First-principles data

| Compound | Symmetry | System | Method | Remark | Result |
|---|---|---|---|---|---|
| Co2 Hf3 Ni2 Si5 | Pmm2, #25 | neutral antisite Si on the Co sublattice (next to 2 Hf and 6 Si), supercell of 24 atoms | HSEsol | - | mean density of states in a window of roughly ±0.4 eV centred on E_F 0.178 states/eV per atom |
| Ag1 F5 H1 Sb1 | I4mm, #107 | - | r²SCAN | - | V/N 17.9 Å3/atom |
| N1 Sc2 | R-3m, #166 | - | SevenNet-0 (machine-learned potential) | - | second-order elastic constant C44 25.83 GPa; polycrystalline Poisson's ratio ν (Hill average) 0.357; polycrystalline longitudinal elastic wave velocity v_l 7.843 km/s; polycrystalline shear wave velocity 3.703 km/s; elastic Debye temperature θ_D 490.2 K |
| Fe1 Ga1 | R-3m, #166 | Li-for-Fe substitution (site 1 of 3), sublattice concentration 1/13 | PBEsol+DMFT | - | largest persistent d-electron local moment in the paramagnet 1.500 μB; largest instantaneous d-electron local moment 2.165 μB |
| Be1 Hg1 Te3 Zn1 | Imm2, #44 | (010) slab, slab thickness = 6.4 Å | MS1 | doubtful: it includes the strain energy of another functional's geometry | surface energy 0.26 J/m^2 |
| Ag1 Cl7 Cs2 | I4/mmm, #139 | (010) slab, slab thickness = 11.3 Å | HSE | - | surface energy 0.08 J/m^2 |
| Ba5SbP2 | Fmmm | - | r²SCAN | - | lattice parameter a 12.57 angstrom; lattice parameter b 12.58 angstrom; cell parameter along the c axis 15.40 angstrom |
| Au2 Cu1 Ge1 Mg4 | C2/m, #12 | - | GGA-PBEsol | - | calculated bandgap 0.00 eV |
| Co8 Cr1 Hf3 | R3m, #160 | - | r2SCAN+rVV10 | - | mean density of states in a window of roughly ±0.4 eV centred on E_F 0.880 states/eV per atom; spin polarisation of the electronic states near the Fermi level -39.65 %; largest on-site spin moment 3.350 μB |
| InGeTe3 | P21/m | (010) surface, 6.4 Å film | WC | - | electron work function 5.08 eV |
| La8 Pd5 Pt1 | I-4, #82 | neutral La vacancy (next to 2 Pd and 1 Pt), supercell of 28 atoms | r²SCAN | - | mean density of states in a window of roughly ±0.4 eV centred on E_F 0.883 states/eV per atom |
| Ti2NbZn | I4/mmm | - | GGA-PBEsol | - | E_form -0.08 eV atom⁻¹ |